DFT results

Calculations on orthorhombic In<sub>2</sub>GaSb<sub>3</sub> (Imm2) with PET-OMat-S (machine-learned potential) yield an elastic Debye temperature of 193.8 K. Calculations on hexagonal Mn<sub>6</sub>PtAl<sub>2</sub> (P-62m) (at 10 GPa) with PET-OMat-S (machine-learned potential) yield a volume of 11.9 Å³ per atom. Calculations on orthorhombic Ti<sub>3</sub>Al<sub>5</sub> (Pmmm) (-1.5% biaxial strain in the (001) plane) with EAM (force field) yield an energy relative to the unstrained cell of 4.334 meV/atom and a mean in-plane stress, positive in tension of -2.894 GPa. Calculations on monoclinic AgInW<sub>2</sub>O<sub>8</sub> (P2/c) (-2.4% biaxial strain in the (001) plane) with r2SCAN yield a longest distance from W to its first shell of neighbours of 2.188 Å and a strain normal to the (001) plane of 1.959 %.